Formula & Symmetry & System & Method & Result \\
\hline
PtNi4In & P-6m2 & - & PBEsol & DOS near EF (about ±0.2 eV) 1.468 states/eV per atom; spin polarization around the Fermi energy -30.61 %; maximum site-projected spin moment 0.318 Bohr magnetons \\
CsCl-type VRu & - & pressure: 4 GPa & HSE06 & DOS near EF (about ±0.2 eV) 1.169 states/eV per atom; mean Fermi velocity ⟨vF⟩ 4.042 10⁵ m/s \\
MnFeSe2 & P-4m2 & uniaxially strained by +3% along [001], zero transverse strain & r²SCAN+D3(BJ) & DOS near EF (about ±0.2 eV) 0.485 states/eV per atom; mean Fermi velocity ⟨vF⟩ 3.470 10⁵ m/s; spin polarization around the Fermi energy -2.32 %; maximum site-projected spin moment 2.807 Bohr magnetons; strain energy per atom 2.100 meV per atom; σ (uniaxial, tension positive) 1.150 GPa \\
SnTe & P63/mmc & - & HSE06 & DOS near EF (about ±0.2 eV) 0.109 states/eV per atom \\